Calculated properties

Formula; Symmetry; Theory; Result; lab value
Al16SiAs15; I-43m; r2SCAN, quasi-harmonic to first order; "mean linear thermal expansion at 300 K by r2SCAN 4.5 10⁻⁶/K; mean linear thermal expansion from 300 to 1000 K by r2SCAN 5.3 10⁻⁶/K; mean Grüneisen parameter at 300 K by r2SCAN 0.62; thermal pressure coefficient at 300 K by r2SCAN 0.99 MPa/K"; -
CaMg2; Fd-3m; r2SCAN, quasi-harmonic to first order; "mean linear thermal expansion at 300 K by r2SCAN 19.6 10⁻⁶/K; mean Grüneisen parameter at 300 K by r2SCAN 1.29; thermal pressure coefficient at 300 K by r2SCAN 1.82 MPa/K"; -
YTa3N6; P21/m; r2SCAN, quasi-harmonic to first order; "mean linear thermal expansion at 300 K by r2SCAN 8.3 10⁻⁶/K; mean linear thermal expansion from 300 to 1000 K by r2SCAN 9.4 10⁻⁶/K; mean Grüneisen parameter at 300 K by r2SCAN 2.31; thermal pressure coefficient at 300 K by r2SCAN 6.18 MPa/K"; -
ordered In0.2Al0.8N; P21; r2SCAN+rVV10, quasi-harmonic to first order; "mean linear thermal expansion at 300 K by r2SCAN 3.3 10⁻⁶/K; mean linear thermal expansion from 300 to 1000 K by r2SCAN 5.1 10⁻⁶/K; mean Grüneisen parameter at 300 K by r2SCAN 0.82; thermal pressure coefficient at 300 K by r2SCAN 1.92 MPa/K"; -
AlTaO4; I41md; r2SCAN, quasi-harmonic to first order; "mean linear thermal expansion at 300 K by r2SCAN 4.8 10⁻⁶/K; mean linear thermal expansion from 300 to 1000 K by r2SCAN 6.3 10⁻⁶/K; mean Grüneisen parameter at 300 K by r2SCAN 1.17; thermal pressure coefficient at 300 K by r2SCAN 3.33 MPa/K"; -
CaHf(BO3)2; R-3; r2SCAN, quasi-harmonic to first order; "mean linear thermal expansion at 300 K by r2SCAN 5.8 10⁻⁶/K; mean linear thermal expansion from 300 to 1000 K by r2SCAN 7.1 10⁻⁶/K; mean Grüneisen parameter at 300 K by r2SCAN 0.85; thermal pressure coefficient at 300 K by r2SCAN 2.00 MPa/K; thermal expansion along a at 300 K by r2SCAN 2.1 10⁻⁶/K; thermal expansion along b at 300 K by r2SCAN 2.1 10⁻⁶/K"; -
Mg3HfNi8Ga4; Pmmm; r2SCAN, quasi-harmonic to first order; "mean linear thermal expansion at 300 K by r2SCAN 14.9 10⁻⁶/K; mean linear thermal expansion from 300 to 1000 K by r2SCAN 15.7 10⁻⁶/K; mean Grüneisen parameter at 300 K by r2SCAN 2.06; thermal pressure coefficient at 300 K by r2SCAN 6.25 MPa/K"; -
Mg3BeSi2O8; R3; r2SCAN, quasi-harmonic to first order; "mean linear thermal expansion at 300 K by r2SCAN 1.7 10⁻⁶/K; mean linear thermal expansion from 300 to 1000 K by r2SCAN 3.7 10⁻⁶/K; mean Grüneisen parameter at 300 K by r2SCAN 0.27; thermal pressure coefficient at 300 K by r2SCAN 0.64 MPa/K"; -
AlNbO3; P-6m2; r2SCAN, quasi-harmonic to first order; "mean linear thermal expansion at 300 K by r2SCAN 4.9 10⁻⁶/K; thermal pressure coefficient at 300 K by r2SCAN 3.59 MPa/K"; -
LiAlP2S6; P-31c; r2SCAN+rVV10, quasi-harmonic to first order; "mean linear thermal expansion at 300 K by r2SCAN 15.6 10⁻⁶/K; mean Grüneisen parameter at 300 K by r2SCAN 0.62; thermal pressure coefficient at 300 K by r2SCAN 1.08 MPa/K; thermal expansion along a at 300 K by r2SCAN 12.5 10⁻⁶/K; thermal expansion along b at 300 K by r2SCAN 12.5 10⁻⁶/K; thermal expansion along c at 300 K by r2SCAN 21.9 10⁻⁶/K"; -
Al8Si15As9; P-4m2; r2SCAN, quasi-harmonic to first order; "mean linear thermal expansion at 300 K by r2SCAN 3.9 10⁻⁶/K; mean linear thermal expansion from 300 to 1000 K by r2SCAN 4.8 10⁻⁶/K; mean Grüneisen parameter at 300 K by r2SCAN 0.58; thermal pressure coefficient at 300 K by r2SCAN 0.95 MPa/K"; -
ordered Hf1.5Ti0.5Ni; Fd-3m; r2SCAN, quasi-harmonic to first order; "mean linear thermal expansion at 300 K by r2SCAN 10.7 10⁻⁶/K; mean linear thermal expansion from 300 to 1000 K by r2SCAN 11.1 10⁻⁶/K; mean Grüneisen parameter at 300 K by r2SCAN 1.82; thermal pressure coefficient at 300 K by r2SCAN 4.39 MPa/K"; -
TbReCo; Cmcm; r2SCAN, quasi-harmonic to first order; "mean linear thermal expansion at 300 K by r2SCAN 8.3 10⁻⁶/K; mean linear thermal expansion from 300 to 1000 K by r2SCAN 8.6 10⁻⁶/K; mean Grüneisen parameter at 300 K by r2SCAN 1.49; thermal pressure coefficient at 300 K by r2SCAN 3.50 MPa/K"; -
gallium antimonate (GaSbO4); I41md; r2SCAN, quasi-harmonic to first order; "mean linear thermal expansion at 300 K by r2SCAN 4.9 10⁻⁶/K; mean linear thermal expansion from 300 to 1000 K by r2SCAN 6.4 10⁻⁶/K; mean Grüneisen parameter at 300 K by r2SCAN 1.08; thermal pressure coefficient at 300 K by r2SCAN 2.99 MPa/K"; -
NbO2; P21/c; r2SCAN, quasi-harmonic to first order; "mean linear thermal expansion at 300 K by r2SCAN 3.5 10⁻⁶/K; mean linear thermal expansion from 300 to 1000 K by r2SCAN 4.6 10⁻⁶/K; mean Grüneisen parameter at 300 K by r2SCAN 0.86; thermal pressure coefficient at 300 K by r2SCAN 2.32 MPa/K"; NbO2 (tetragonal, I41/a): Grüneisen parameter = 1.226 (296 K, thermodynamic, from measured expansion, bulk modulus and heat capacity)
FeAl2N3; I-4m2; r2SCAN, quasi-harmonic to first order; "mean linear thermal expansion at 300 K by r2SCAN 3.1 10⁻⁶/K; mean linear thermal expansion from 300 to 1000 K by r2SCAN 4.8 10⁻⁶/K; mean Grüneisen parameter at 300 K by r2SCAN 0.71; thermal pressure coefficient at 300 K by r2SCAN 1.79 MPa/K"; -
ZrSn3O8; Pmmm; r2SCAN, quasi-harmonic to first order; "mean linear thermal expansion at 300 K by r2SCAN 3.4 10⁻⁶/K; mean linear thermal expansion from 300 to 1000 K by r2SCAN 4.6 10⁻⁶/K; mean Grüneisen parameter at 300 K by r2SCAN 0.80; thermal pressure coefficient at 300 K by r2SCAN 2.01 MPa/K"; -
CaAl4As4; P-3m1; r2SCAN, quasi-harmonic to first order; "mean linear thermal expansion at 300 K by r2SCAN 7.2 10⁻⁶/K; mean linear thermal expansion from 300 to 1000 K by r2SCAN 8.0 10⁻⁶/K; mean Grüneisen parameter at 300 K by r2SCAN 0.90; thermal pressure coefficient at 300 K by r2SCAN 1.44 MPa/K"; -
CaPtSn2O6; Cmmm; r2SCAN, quasi-harmonic to first order; "mean linear thermal expansion at 300 K by r2SCAN 6.0 10⁻⁶/K; mean linear thermal expansion from 300 to 1000 K by r2SCAN 7.4 10⁻⁶/K; mean Grüneisen parameter at 300 K by r2SCAN 1.22; thermal pressure coefficient at 300 K by r2SCAN 3.05 MPa/K"; -
Cu4Zn; I4/m; r2SCAN, quasi-harmonic to first order; "mean linear thermal expansion at 300 K by r2SCAN 15.9 10⁻⁶/K; mean linear thermal expansion from 300 to 1000 K by r2SCAN 16.5 10⁻⁶/K; mean Grüneisen parameter at 300 K by r2SCAN 2.10; thermal pressure coefficient at 300 K by r2SCAN 7.00 MPa/K"; -
chalcopyrite cadmium silicon arsenide; -; r2SCAN, quasi-harmonic to first order; "mean linear thermal expansion at 300 K by r2SCAN 5.9 10⁻⁶/K; mean linear thermal expansion from 300 to 1000 K by r2SCAN 6.5 10⁻⁶/K; mean Grüneisen parameter at 300 K by r2SCAN 0.75; thermal pressure coefficient at 300 K by r2SCAN 1.18 MPa/K; thermal expansion along a at 300 K by r2SCAN 8.4 10⁻⁶/K; thermal expansion along b at 300 K by r2SCAN 8.4 10⁻⁶/K"; -
Sc8O; P-3m1; r2SCAN, quasi-harmonic to first order; "mean linear thermal expansion at 300 K by r2SCAN 11.1 10⁻⁶/K; mean linear thermal expansion from 300 to 1000 K by r2SCAN 12.2 10⁻⁶/K; mean Grüneisen parameter at 300 K by r2SCAN 1.23; thermal pressure coefficient at 300 K by r2SCAN 2.21 MPa/K"; -
chalcopyrite magnesium silicon arsenide; -; r2SCAN, quasi-harmonic to first order; "mean linear thermal expansion at 300 K by r2SCAN 5.0 10⁻⁶/K; mean linear thermal expansion from 300 to 1000 K by r2SCAN 5.8 10⁻⁶/K; mean Grüneisen parameter at 300 K by r2SCAN 0.61; thermal pressure coefficient at 300 K by r2SCAN 0.95 MPa/K; thermal expansion along a at 300 K by r2SCAN 8.9 10⁻⁶/K; thermal expansion along b at 300 K by r2SCAN 8.9 10⁻⁶/K"; -
TmCoC2; Amm2; r2SCAN, quasi-harmonic to first order; "mean linear thermal expansion at 300 K by r2SCAN 7.2 10⁻⁶/K; mean linear thermal expansion from 300 to 1000 K by r2SCAN 8.5 10⁻⁶/K; mean Grüneisen parameter at 300 K by r2SCAN 1.39; thermal pressure coefficient at 300 K by r2SCAN 3.75 MPa/K"; -